Computed values

Co at the Pt position in LaIrPtGa2 (Cmme, orthorhombic) (sublattice concentration 1/6) was studied in DFT-r2SCAN, where its substitution energy equals 2.20 eV.

Within PET-OMat-S (machine-learned potential), Co at the Fe position (site 4 of 5) in Fe7Pt3Ni2 (P2/m, monoclinic) (sublattice concentration 1/14) is found to have a substitution energy of 0.09 eV.

Bi at the Te position in Ag2ZnGeTe4 (I-42m, tetragonal) (sublattice concentration 1/16) was studied in DFT-PBEsol, where its substitution energy equals 0.93 eV.

Within DFT-r2SCAN, Sr at the Ba position in BaZn2GeSi (I4mm, tetragonal) (sublattice concentration 1/5) is found to have a substitution energy of 0.09 eV.